Within r²SCAN, the (201) face of SnInPd₂Ba [P4/nmm, tetragonal] is found to have a γ_surf of 0.8 J/m2.

Within r²SCAN, the (001) face of Sc₅SiSe₅ [C2/m, monoclinic] is found to have a γ_surf of 0.7 J/m2.

The (331) surface of MgCuSn [F-43m] was studied in r²SCAN, where its γ_surf equals 1.0 J/m2.

The (11-21) face of Zn₄CaO₅ [P3m1, trigonal] was studied in r²SCAN, where its γ_surf equals 0.8 J/m2.

Within r²SCAN, the (02-3) face of Ge₇Si₂₅ [P1, triclinic] (remark: may be polar) is found to have a γ_surf of 1.6 J/m2.

Within r2SCAN+rVV10, the (0001) surface of Ta8Os [R-3] is found to have a γ_surf of 3.2 J/m2.

The (113) surface of ZrMo7 [P4/mmm] was studied in PBEsol, where its γ_surf equals 3.1 J/m2.

The (116) face of TlCd₃Sr₄ [I4/mmm, tetragonal] was studied in r²SCAN, where its γ_surf equals 0.6 J/m2.